Calculated properties

compound & space group & system & functional & remark & result \\
\hline
orthorhombic intermetallic Mo$_{2}$CuNi & No. 25 & - & PET-OMat-S (machine-learned potential) & - & softest optical mode frequency at q = 0 (negative if unstable) 46.79 cm⁻¹ \\
HgGa4As4Se & R3m & - & PBEsol & - & softest optical mode frequency at q = 0 (negative if unstable) 23.37 cm⁻¹; in-plane (⊥ c) lattice thermal conductivity at 300 K 5.290 W/mK \\
rhombohedral Al$_{2}$NP & No. 160 & at 2.5 GPa & PBEsol & - & softest optical mode frequency at q = 0 (negative if unstable) 145.9 cm⁻¹ \\
rhombohedral intermetallic Au$_{5}$Sn & No. 155 & uniaxially strained by +1.5% along [0001] & LDA & - & softest optical mode frequency at q = 0 (negative if unstable) 44.15 cm⁻¹ \\
tetragonal lead telluride PbTe$_{2}$ & No. 140 & strained +6.75% in shear between [110] and [001] & SevenNet-0 (machine-learned potential) & - & softest optical mode frequency at q = 0 (negative if unstable) -34.64 cm⁻¹ \\
monoclinic Cu$_{2}$CdSiSeTe$_{3}$ & No. 8 & uniaxially strained by -1% along [100] & HSE06 & - & softest optical mode frequency at q = 0 (negative if unstable) 45.91 cm⁻¹ \\
cubic barium lanthanum iron oxide Ba$_{2}$LaFeO$_{6}$ & No. 225 & - & r²SCAN & not the ground state; doubtful: two programs disagree under PBEsol & softest optical mode frequency at q = 0 (negative if unstable) 51.51 cm⁻¹ \\
tetragonal intermetallic CrZnAl$_{2}$ & No. 119 & cell parameters taken from WZnAl$_{2}$ & PBEsol & - & softest optical mode frequency at q = 0 (negative if unstable) 160.7 cm⁻¹ \\